tetragonal Ni₂CuZn₃ intermetallic [#123]
functional: r²SCAN
number of 3d electrons per nickel atom in filled states: 9.1
mean energy of the filled nickel 3d states measured from the Fermi level: -1.83 eV
number of 3d electrons per copper atom in filled states: 9.8
mean energy of the filled copper 3d states measured from the Fermi level: -3.44 eV
number of 3d electrons per zinc atom in filled states: 10
mean energy of the filled zinc 3d states measured from the Fermi level: -7.59 eV

tetragonal Sc₄ZrRh intermetallic [#123]
functional: r²SCAN
number of 3d electrons per scandium atom in filled states: 1.8
mean energy of the filled scandium 3d states measured from the Fermi level: -1.34 eV
number of 4d electrons per zirconium atom in filled states: 3.3
mean energy of the filled zirconium 4d states measured from the Fermi level: -1.13 eV
number of 4d electrons per rhodium atom in filled states: 8.5
mean energy of the filled rhodium 4d states measured from the Fermi level: -2.98 eV

tetragonal Sr₂Ag₄InBi₃ intermetallic [#115]
functional: r2SCAN+rVV10
number of 4d electrons per silver atom in filled states: 9.8
mean energy of the filled silver 4d states measured from the Fermi level: -5.01 eV
number of 5s electrons per indium atom in filled states: 1.5
mean energy of the filled indium 5s states measured from the Fermi level: -5.28 eV
number of 5p electrons per indium atom in filled states: 2.4
mean energy of the filled indium 5p states measured from the Fermi level: -2.56 eV

monoclinic C₅H₈Cl₃MnNO [#14]
functional: r2SCAN+rVV10
number of 2p electrons per carbon atom in filled states: 2.6
occupied C 2p band center relative to the valence band maximum: -5.99 eV
number of 2p electrons per oxygen atom in filled states: 5.0
occupied O 2p band center relative to the valence band maximum: -5.74 eV
number of 3p electrons per chlorine atom in filled states: 5.7
occupied Cl 3p band center relative to the valence band maximum: -2.74 eV

La3Cu4Ge4 [Immm]
functional: r²SCAN
number of 4s electrons per germanium atom in filled states: 1.4
mean energy of the filled germanium 4s states measured from the Fermi level: -8.33 eV
number of 4p electrons per germanium atom in filled states: 3.2
mean energy of the filled germanium 4p states measured from the Fermi level: -2.32 eV

rhombohedral YPdCu₂Ga₄ intermetallic [#166]
functional: r²SCAN
number of 4s electrons per gallium atom in filled states: 1.1
mean energy of the filled gallium 4s states measured from the Fermi level: -6.85 eV
number of 4p electrons per gallium atom in filled states: 2.3
mean energy of the filled gallium 4p states measured from the Fermi level: -3.53 eV

Cl [Cmce]
functional: r2SCAN+rVV10
number of 3p electrons per chlorine atom in filled states: 4.9
occupied Cl 3p band center relative to the valence band maximum: -2.50 eV

tetragonal RhPd₄In₅ intermetallic [#123]
functional: r²SCAN
number of 4d electrons per rhodium atom in filled states: 8.5
mean energy of the filled rhodium 4d states measured from the Fermi level: -2.47 eV
number of 4d electrons per palladium atom in filled states: 9.4
mean energy of the filled palladium 4d states measured from the Fermi level: -3.38 eV
number of 5s electrons per indium atom in filled states: 1.0
mean energy of the filled indium 5s states measured from the Fermi level: -6.90 eV

monoclinic tantalum vanadium telluride (TaV₂Te₆) [#12]
functional: r2SCAN+rVV10
number of 5d electrons per tantalum atom in filled states: 3.9
mean energy of the filled tantalum 5d states measured from the Fermi level: -2.82 eV
number of 3d electrons per vanadium atom in filled states: 3.9
mean energy of the filled vanadium 3d states measured from the Fermi level: -1.54 eV
number of 5s electrons per tellurium atom in filled states: 1.8
mean energy of the filled tellurium 5s states measured from the Fermi level: -11.12 eV

tetragonal ScMg₄Cu₅ intermetallic [#123]
functional: r²SCAN
number of 3d electrons per scandium atom in filled states: 2.0
mean energy of the filled scandium 3d states measured from the Fermi level: -1.92 eV
number of 3d electrons per copper atom in filled states: 9.8
mean energy of the filled copper 3d states measured from the Fermi level: -3.19 eV

CaCe3P4 [Cmmm]
functional: r²SCAN
number of 5d electrons per cerium atom in filled states: 2.1
number of 4f electrons per cerium atom in filled states: 1.1
mean energy of the filled cerium 4f states measured from the Fermi level: -0.46 eV
number of 3p electrons per phosphorus atom in filled states: 4.0
mean energy of the filled phosphorus 3p states measured from the Fermi level: -1.87 eV

rhombohedral calcium yttrium protactinium oxide (Ca₂YPaO₆) [#146]
functional: r²SCAN
number of 4d electrons per yttrium atom in filled states: 1.2
occupied Y 4d band center relative to the valence band maximum: -2.07 eV
number of 6d electrons per protactinium atom in filled states: 1.7
occupied Pa 6d band center relative to the valence band maximum: -2.60 eV
number of 5f electrons per protactinium atom in filled states: 1.5
occupied Pa 5f band center relative to the valence band maximum: -1.32 eV